Formula & System & Functional & Remark & Binding energy (positive if bound) relative to interstitial H 4.9 Å into the amorphous In$_2$O$_3$, Fermi level at the VBM of amorphous In$_2$O$_3$ [eV] \\
\hline
Ti_In with added H near the a-HfO$_2$/a-In$_2$O$_3$ interface & a-In$_2$O$_3$ side of interface 1, d = 3.0 Å & r2SCAN & one site in one model; its depth differs with its charge; not checked against measurements & -0.37 \\